DFT results

Sr₂Ni₃Sb₄ (P4̄m2) / DFT-r2SCAN / crystallographic density Dx 6.68 g cm⁻³
ordered Hf₀.₅Zr₀.₅Si (Amm2) / DFT-r2SCAN / unscreened intraband plasma energy 3.74 eV / minimum unscreened ħω_p over polarizations 3.49 eV / lowest plasmon frequency 18.76 eV / solar absorptance of an opaque sample 45 % / visible light transmission (VLT) through a 10 nm film 28 % / spectral extent of optical hyperbolicity 0.00 eV
ZrTaMn₂Ir₂Al₂ (P4̄m2) / DFT-r2SCAN / absolute value of the spin moment μS at the Mn site (SOC included) 3.54 Bohr magnetons
CuMgTi(PO4)3 (R3c) / DFT-HSE06 / calculated minimum direct band gap 2.42 eV